First-principles data

| formula | system | method | remark | formation energy at charge 0 [eV] |
|---|---|---|---|---|
| one N atom replacing one O atom in amorphous In-Ga oxide (In:Ga atomic ratio 2:1) | at an O site originally bonded to Ga at 1.85 Å, Ga at 1.87 Å, In at 2.30 Å, Fermi level at the conduction band minimum, against ½N2 and ½O2 | r2SCAN meta-GGA | a learned potential made the glass; not checked against measurements, and a related check on crystals missed; a single hole may be bound too weakly; one site in one model; may include the glass's own relaxation | 4.50 |